compound; method; C-H distance in the transition state (breaking bond) [Å]; H-O distance in the transition state (forming bond) [Å]; magnitude of the transition state's imaginary frequency (rigid slab) [cm-1]; net Bader charge on the adsorbate in the transition state [e]; zero-point correction to the forward barrier [eV]
step MeCp* + O* → cyclo[C(CH2)CHCHCHCH]* + OH* at Rh(100); rev-vdW-DF2; 1.44; 1.43; 1336; -0.76; -0.13